We ran r2SCAN+U+rVV10 on LiV<sub>2</sub>O<sub>3</sub>(OH) [P2<sub>1</sub>/m] and found that its maximum local magnetic moment is 1.53 Bohr magnetons and its saturation magnetisation μ_0M_s is 0.64 T.